[DFT-r2SCAN] NaCr₃Te₃ (space group P6₃/m, #176): max. atomic moment = 3.45 Bohr magnetons, μ0M = 0.00 T, energy by which FM order is favored over the best competing order = -267 meV per magnetic atom
[r²SCAN+rVV10] Pb₂YAgTe₄ (space group Cmmm, #65): volume per atom = 31.6 Å³ per atom
[HSE06 with spin-orbit coupling] PbYBiZrO₆ (space group R3, #146): HSE06 lowest direct band gap minus fundamental band gap, both including spin–orbit coupling = 0.06 eV, HSE06 VBM valley splitting = 10 meV, Rashba contribution to the spin texture at the conduction band edge (HSE06) = 49 %
[DFT-r2SCAN] CuAu-type CuGaS₂, (001) face: ionization energy = 4.83 eV
[HSE06 with independent particles, at long wavelengths] Mg5CdS6 (space group C2/m), wavelength: 193: zero-frequency refractive index n(0) from HSE06 bands in the IPA = 2.28, long-wavelength birefringence in the independent-particle approximation with HSE06 bands = 0.003
[DFT-r2SCAN] Ba12PdAu6 (space group R-3): volume per atom = 43.6 Å³ per atom
[DFT-r2SCAN] LaNiBi (space group F4̄3m, #216): density ρ = 8.96 g cm⁻³, energy above the convex hull of competing phases = 115 meV atom⁻¹, crystal binding energy relative to isolated atoms = 4.38 eV per atom
[DFT-r2SCAN] Sc₃Ni₂AuSnSb₂ (space group P3m1, #156), (101̄4) face, spin polarization neglected (remark: may be polar): surface energy per unit area = 1.43 J/m^2
[ensemble Monte Carlo (on r²SCAN's valleys corrected by HSE06)] CdGeP₂ chalcopyrite, bands: hse06, direction: fastest, kelvin: 600, field: 100, length: 50: average electron transit velocity for the first 50 nm traveled in a 100 kV/cm field at 600 K = 0.84 10⁷ cm/s, electron drift mobility in the field direction from Monte Carlo simulation at 600 K = 1300 cm2/V·s
[DFT-r2SCAN] Sc2N (space group R-3m): volume per atom = 16.0 Å³ per atom
[DFT-r2SCAN] Er₂SnS₅ (space group Imm2, #44) (remark: 4f moments left out): net magnetic moment μ = 0.00 Bohr magnetons per atom
[HSE06+D3] BeSiS3 (space group Cmc21): calculated smallest valence-to-conduction band separation at the same k-point = 2.61 eV, density ρ = 2.56 g cm⁻³, energy above the convex hull of competing phases = 137 meV atom⁻¹
[r²SCAN+rVV10] ZnGeSe₃ (space group I4̄2d, #122): volume per atom = 24.3 Å³ per atom
[AMSET without the carriers' screening of phonons (r²SCAN's bands fitted to HSE06's, with spin-orbit coupling)] PdBr₂ (space group P2₁/c, #14): AMSET thermopower at n = 10¹⁹ cm⁻³ and T = 600 K = -538 μV K⁻¹, 1/τ_POP (electrons, pure crystal, 600 K) = 83.2 per ps
[r²SCAN+U] TbBiV2W2O12 (space group Pc) (remark: without scattering by spins): κL along a at 300 K (BTE, r2SCAN+U) = 4.00 W/m-K, b-axis lattice thermal conductivity κl at T = 300 K from Boltzmann transport theory at the r²SCAN+U level = 3.22 W/m-K, lattice thermal conductivity along the c axis at 300 K (BTE, r2SCAN+U) = 2.85 W/m-K, lattice thermal conductivity along the most conductive direction at 300 K (BTE, r2SCAN+U) = 4.00 W/m-K, r2SCAN+U BTE mean phonon thermal conductivity at 300 K neglecting phonon-isotope scattering = 3.36 W/m-K
[r²SCAN+DMFT at 600 K with no U on the anions, paramagnetic, at long wavelengths] CuCrP2S6 (space group P21/c): static electronic refractive index (DFT+DMFT) = 2.84
[DFT-r2SCAN] LaCuO3 (space group R-3c): net magnetic moment μ = 0.00 Bohr magnetons per atom
[r²SCAN+rVV10, from the Fermi surface] LiSn2S4 (space group Fd-3m): average plasma frequency = 3.23 eV
[DFT-r2SCAN] YInAl (space group P6₃/mmc, #194): heat of formation = -0.53 eV per atom
[Boltzmann equation in the hybrid HSE06] ZnGeAs₂ (space group P4̄m2, #115), temperature: 300: average κL at 300 K (HSE06, BTE) = 25.28 W/m-K, κL along the lowest-κ direction at 300 K (HSE06, BTE) = 20.62 W/m-K, ratio of κL along the most conductive direction to that along the least conductive at 300 K (Boltzmann transport, HSE06) = 1.34, HSE06-BTE average phonon linewidth normalized by frequency at 300 K = 0.76 %, coherence fraction κC/κL at 300 K (HSE06, BTE) = 0.31 %; vs experimental value: ZnGeAs2 (chalcopyrite, I-42d): thermal conductivity = 0.114 W/(cm K)
[r²SCAN+rVV10] AcTe₂S (space group Cmcm, #63): spin polarization of the current (negative for minority spin) = 0.00 %, rms group velocity of electrons at the Fermi energy = 16.89 10⁵ m/s, minimum plasma frequency over all directions = 0.19 eV, bulk resistivity times mean free path, ρ0λ = 20.4 10⁻¹⁶ Ω m², ρλ along the best axis = 13.5 10⁻¹⁶ Ω m², plasma frequency ωp along a = 7.83 eV
[DFT-r2SCAN] RuIr₃BeSi₂ (space group Pnma, #62): net magnetic moment μ = 0.00 Bohr magnetons per atom
[DFT-r2SCAN] Ca₉Pd (space group Pnma, #62) (remark: the magnetic order is undecided): max. atomic moment = 0.05 Bohr magnetons, μ0M = 0.00 T, magnitude of the spin polarization at the Fermi level = 11 %
[DFT-r2SCAN] Mg₄V₆N₁₂Te (space group I4̄3m, #217): net magnetic moment μ = 0.00 Bohr magnetons per atom
[DFT-r2SCAN] Ca₃OsN₃ (space group Cmcm, #63): heat of formation = -0.88 eV per atom
[DFT-r2SCAN] KNaSnSi3As6 (space group P-1): heat of formation = -0.31 eV per atom
[DFT-HSE06] Ti(NH3)2(CH4)F4·H2O (space group P1): calculated band gap Eg = 5.63 eV
[r²SCAN, at 300 K with vibrations] NiGaAl2 (space group Pnma): r2SCAN volume at 300 K including vibrational effects = 14.65 Å³ per atom
[r²SCAN+rVV10] Sr₃PbSeS₃ (space group P4/mmm, #123): heat of formation = -2.02 eV per atom
[Boltzmann equation in r²SCAN] YCoC (space group P4₂/mmc, #131), temperature: 300 (remark: without scattering by electrons or spins; metallic, and in good metals electrons carry most of the heat; the lattice part leaves out scattering by electrons, so may be too high): orientation-averaged phonon thermal conductivity at 300 K from r²SCAN Boltzmann transport calculations = 36.13 W/m-K, 300 K lattice thermal conductivity (LTC) in the lowest-κ direction from r2SCAN Boltzmann transport calculations = 16.01 W/m-K, κph anisotropy ratio (max/min, 300 K, r2SCAN-BTE) = 2.88
[DFT-r2SCAN] Ba₃PbRuO₆ (space group R3̄c, #167): bulk modulus K = 93 GPa
[DFT-r2SCAN] CaPtO₂ (space group C2/m, #12): bulk modulus K = 132 GPa